With optB88-vdW//rev-vdW-DF2, we obtain for the reaction Mo(Cp)* → Mo* + (Cp)* on Mo(110) (remark: this method puts whole depositions too far uphill) a reaction energy for separately adsorbed reactants and products of -0.07 eV.
With r2SCAN meta-GGA, we obtain for F on O's site in amorphous In-Zn oxide (In:Zn = 1:3) (at an O site originally bonded to In at 2.08 Å, In at 2.11 Å, Zn at 2.15 Å, In at 2.35 Å) (remark: a learned potential made the glass; not checked against measurements; one site in one model) an energy change on filling the oxygen vacancy from ½F2 (charge 0 before and +1 after, Fermi level at the conduction band edge, negative if favourable) of -4.39 eV and an energy change on filling the oxygen vacancy from ½F2 (charge +2 before and +1 after, Fermi level at the conduction band edge, negative if favourable) of -3.43 eV.
With PBEsol on HSE06 geometries, we obtain for a Si dangling bond (backed by two Si and one O) (charge -1; 0.1 Å into the Si from the Si/SiO2 interface at the channel's lower face; nearest its centre are Si at 0.0 Å, O at 1.7 Å and Si at 2.4 Å) in a stack of HfO2/SiO2 on Si(001) (remark: atoms' shifts narrowly missed their lab check; one small model of the interface) an initial-state O 1s binding energy shift due to the defect, for a single atom 4.0 Å from the defect centre of -0.18 eV, a defect-induced ΔE_B(Si 2p) (initial state, averaged over 3 atoms 4.0 Å from the defect center) of -0.31 eV, an initial-state Si 2p binding energy shift due to the defect, for a single atom 4.1 Å from the defect centre of -0.28 eV, an initial-state ΔBE(O 1s) due to the defect (single atom, lower ΔBE of 2 site types 4.2 Å from defect center) of -0.23 eV, an initial-state O 1s core-electron binding energy shift (ΔCEBE) induced by the defect on one atom lying 4.2 Å from its centre, the higher in value of 2 classes at that radius of -0.17 eV and an initial-state O 1s binding energy shift due to the defect, for a single atom 4.3 Å from the defect centre of -0.16 eV.
Calculations on a periodic (111) heterostructure of alternating SrTiO3 and CaHfO3 perovskite layers (3 and 1 cation planes in turn, stress-free, space group R3) with r²SCAN+rVV10 (remark: not checked against measurements) yield a Ca effective coordination number of 6.3, a maximum Ca displacement from the ideal position of 0.37 Å, an average bond length d_av of Ti of 1.953 Å, a minimum first-shell bond length R_min of Ti of 1.886 Å, a Ti effective coordination number of 5.8 and a maximum Ti displacement from the ideal position of 0.11 Å.
Calculations on the band of the symmetric Si-H stretch of SiH2 bonded to two Si (one mode per cell) at the reacting site after the step Si2H6(g) → Si2H5* + H* (at the two atoms of one dimer (bare Si and bare Si)) on Si(001)-2×1 with adsorbed H on all spectator sites (cell area 2.4 nm²) with r²SCAN+rVV10 (remark: the product may have lower forms) yield a harmonic vibrational wavenumber ν̃ of 2169 1/cm, a fundamental frequency in the Morse oscillator model of 2090 1/cm and a harmonic freq. (deuterated, H → D) of 1553 1/cm.
Calculations on aqueous-phase scission of the silicon–nitrogen bond in Si(OH)3-NHSi(CH3)3 (a molecular model for SiCN) by HF (associative attack at 1 molar etchant, with 3 more water molecules included explicitly) with ωB97M-V/C-PCM//B3LYP-D4 (remark: this method missed its lab check) yield a Gibbs free energy of the reactant complex relative to the separated reactants at 25 °C of 18.7 kJ/mol, a G_rel of the 1st TS (forming Si–F bond, 25 °C, zero at separated reactants) of 27.2 kJ/mol, a ΔG(INT) vs. separated reactants (adduct, 25 °C) of -12.9 kJ/mol, a ΔG(isolated reactants → transition state 2) for cleavage of the Si–N bond at 25 °C of -0.1 kJ/mol and a relative Gibbs energy of the post-reaction complex (25 °C, separated reactants as zero) of -32.3 kJ/mol.
With r²SCAN ΔSCF on r²SCAN+rVV10 geometries, we obtain for an N atom (in C5H15N2Si; bonded to 2 C and Si) of the adsorbed product of the step O-H* + SiMe2(NMe2)2 → O-SiMe(NMe2)2* + CH4 on (101) face of alpha-cristobalite SiO2 carrying 4.9 hydroxyls per square nanometre as single silanols (adsorption density 0.61 nm⁻²) (remark: not checked against measurements; the product may have lower forms) a change in N 1s binding energy from that of N bonded to one Si and 2 C in bis(dimethylamino)dimethylsilane vapour of 0.33 eV, a N 1s core-level shift in the initial-state approximation, referenced to N bonded to 2 C and Si in gaseous Me2Si(NMe2)2 of 0.83 eV and a final-state term of the N 1s CLS vs N bonded to 2 C and Si in SiMe2(NMe2)2(g) of -0.50 eV.
With RPBE//rev-vdW-DF2, we obtain for HCHO* dissociation to CH2* + O* at the (0001) surface of cobalt an activation barrier relative to the adsorbed reactant of 0.75 eV and a transition-state energy relative to the gas-phase reactant of 0.50 eV.
With r2SCAN meta-GGA, we obtain for O in an interstitial position (O_i) in cubic HfN (Fm-3m) (O at its preferred site, with 4 Hf and 4 N in its coordination shell) a Bader charge on O of -1.25 e and a volume of the O atom's Bader basin of 7.4 Å³.
With r²SCAN+rVV10, we obtain for the Ru/o-Hf0.5Zr0.5O2/Ru stack in short circuit ((111)-oriented Pca2_1 film, (0001)-oriented metal) (6 cation planes thick, ordered alloy, hcp Ru strained to fit the film, abrupt single-domain model, polarization counted from cubic fluorite, with 1/2 H added for each outermost cation at its top interface, polarized toward the top interface, planes counted from the interface that the polarization points away from) (remark: not checked against measurements) an out-of-plane polar shift between the cation and anion sublattices at cation layer 1 of 0.16 Å, an out-of-plane polar shift between the cation and anion sublattices at cation layer 2 of 0.19 Å, an out-of-plane polar shift between the cation and anion sublattices at cation layer 3 of 0.18 Å, an out-of-plane polar shift between the cation and anion sublattices at cation layer 4 of 0.18 Å, an out-of-plane polar shift between the cation and anion sublattices at cation layer 5 of 0.18 Å and an out-of-plane polar shift between the cation and anion sublattices at cation layer 6 of 0.22 Å.
With PBEsol (partly with r²SCAN force constants) + T-matrix and Boltzmann transport, we obtain for a Co-on-Ga substitution (Co_Ga) in monoclinic Ga2O3 (oct. Ga site, uncharged, defect conc. 1E20/cm³, temp. 300 K, relaxation-time approx.) (remark: the same calculation in r2SCAN missed its lab check) a frequency below which phonons contribute 50% of κ_L of 2.2 THz and a phonon MFP at 50% thermal conductivity accumulation of 77 nm.
Calculations on a pair of neutral Mn and Kr atoms in vacuum (state: lowest found, energy reference: free atoms) with scalar-relativistic r²SCAN (remark: not checked against measurements) yield a pair potential V(r) at r = 2 Å of 2.713 eV, a pair potential V(r) at r = 2.2 Å of 1.476 eV, a pair potential V(r) at r = 2.4 Å of 0.871 eV, a pair potential V(r) at r = 2.6 Å of 0.546 eV, a pair potential V(r) at r = 2.8 Å of 0.352 eV and a pair potential V(r) at r = 3 Å of 0.227 eV.
Calculations on the reaction Ru(EtCp)2 → C14H17Ru* + H* (by C-H scission; Ru(EtCp)2 = bis(ethylcyclopentadienyl)ruthenium) at a full inhibitor layer of benzenethiol (bound by PhSH → C6H5* + S* + ½ H2; 1.9 per nm²), less one molecule per cell, on clean (0001) surface of ruthenium (1.57 nm² supercell) with rev-vdW-DF2//r²SCAN+rVV10 (remark: not checked against measurements; an unconfirmed saddle; the inhibitors move aside, over an unknown barrier) yield a transition-state energy relative to the separated reactants of -0.16 eV, an E_TS − E_IS, with the adsorbed state as initial state (IS) of 1.16 eV and a change in transition-state energy on inhibition, inhibited minus uninhibited, most favourable site on each surface of 1.68 eV.
Calculations on TiCl4 on Al-terminated Al3Ti(110) with rev-vdW-DF2 (remark: this method missed its lab check) yield a ΔE_ads (negative for stable adsorption) of -2.34 eV and a reaction energy of formation from solid titanium, gaseous HCl and gaseous H2 of -7.14 eV.
Calculations on an O atom (bonded to 2 Si at 1.62 Å with an angle of 166°; 2.3 Å from the defect's centre; 1.8 Å into the amorphous SiO2 from the interface at the C face (000-1) of 4H-SiC) at interstitial H (charge 0; spin moment 1 μB; 0.3 Å into the amorphous SiO2 from the interface at the C face (000-1) of 4H-SiC) in a stack of SiO2/4H-SiC (polar faces) with r²SCAN ΔSCF on HSE06 geometries (remark: atoms' shifts narrowly missed their lab check; one small model of the interface; the mean of any spin-split line) yield an O 1s XPS peak shift toward higher binding energy from the average position inside the amorphous SiO2 before the defect is introduced of -0.36 eV.
Calculations on the initial uptake of tricarbonyl(trimethylenemethane)ruthenium after the inhibitor ethanol (100 Pa; a full layer wherever it stays) on bare Co(0001) surface relative to amorphous SiO2 with 4.1 OH nm⁻² (partial pressure of the precursor: 10 Pa) with transition-state theory on rev-vdW-DF2//r²SCAN+rVV10 (no better than guessing on published processes) (remark: this method missed its lab check on sticking probabilities; first steps on ideal surfaces, not a film's selectivity; one patch of a glass that a learned potential made; the reference surface relaxed to a lower form; the slab has a lower form; this approach missed its lab check on selectivity; uptake on Co(0001) is rough) yield a log10 of the uptake selectivity for Co(0001) over SiO2 (ratio of rates) at 150 °C of -10.7.
With r2SCAN meta-GGA, we obtain for a Se-on-O substitution (Se_O) in baddeleyite-type HfO2 (O sublattice position coordinated by 4 Hf atoms, mean separation 2.20 Å, total spin magnetization 0 μB (charge state +4), 1 μB (charge state +3), metastable state of the +3 defect) (remark: it has rearranged away from the named sites; one charge is never the lowest (negative U); from an extrapolated curve; such barriers missed their lab check, and real ones can be far lower) a classical barrier for electron capture at charge state +4 (configuration-coordinate diagram) of 0.21 eV.
Calculations on L21 Ni2NbSn (cell and coordinates from the r²SCAN meta-GGA) with HSE06 hybrid DFT (remark: the lattice has imaginary phonons at 295 K in one or more functionals) yield an average carrier speed at the Fermi level of 6.52 ×10⁵ m/s.
Calculations on gaseous RuF(CO)4⁺ (singlet, cation of: tetracarbonylfluororuthenium) with ωB97X-D3(BJ) yield a ZPVE of 0.996 eV.
Calculations on a single Ag-for-Sc substitution 4.9 Å under the mixed Al–Sc termination of Al3Sc(111) with r²SCAN+rVV10 on rescaled rev-vdW-DF2 geometries (remark: the same calculation in rev-vdW-DF2 missed its lab check on pure metals) yield a reaction energy ΔE for host + Ag(s) → Ag-substituted host + Sc(s) of 2.97 eV.
With DD-PBE0 + transition-state theory with r²SCAN prefactors, we obtain for H_i in a melt-quenched a-InGaZnO4 model, dT/dt = -270 K/ps during the quench (sample #8, 168 atoms) (remark: a learned potential made the glass; the activation energy is too high, to judge by measurements; the highest saddle's energy is only estimated) a lg(D / cm² s⁻¹) at 100 °C, Fermi level at E_C, with trapping at charge -1 of -18.5, a lg(D / cm² s⁻¹) at 200 °C, Fermi level at E_C, with trapping at charge -1 of -14.9, a lg(D / cm² s⁻¹) at 300 °C, Fermi level at E_C, with trapping at charge -1 of -12.5 and a lg(D / cm² s⁻¹) at 400 °C, Fermi level at E_C, with trapping at charge -1 of -10.9.
With r²SCAN-D4//ωB97X-D3(BJ), we obtain for the product complex of the gas-phase reaction HCl + Si(OH)3(Si(OH)3) → SiH(OH)3 + SiCl(OH)3 (singlet; second reactant: a molecular model of an oxygen vacancy, which is an Si-Si bond; surface modeled: silica) (remark: not checked against measurements) an enthalpy change from the free reactants at 298 K of -167.9 kJ/mol.
Calculations on the ligand transfer Cl* + HCOOH → HCOO* + HCl, which hands HCOO to a top Mg atom (originally bonded to 5 Cl) on MgCl2 (10-14) (1.56 nm² surface cell) with ωB97M-V//r²SCAN+rVV10 (remark: not checked against measurements) yield a reactant adsorption energy before reaction (negative means binding) of -1.05 eV, a reaction energy at infinite separation of both reactants and products of 0.02 eV, a reaction energy to the adsorbed products, referenced to the separated reactants, excluding desorption of -0.39 eV, an energy to desorb the gaseous product of 0.40 eV and an energy change of reaction at infinite separation of reactants and products, using the lowest-energy form of the surface found of -0.17 eV.
With HSE06-D3(BJ) on r²SCAN+rVV10 geometries, we obtain for one He atom on free-standing graphene with a six-atom hole (one ring) (at the penetration transition state) a size of the largest atomic moment that opposes the main one (in its PAW sphere) of 0.59 μB and a size of the largest atomic moment (in its PAW sphere) of 0.59 μB.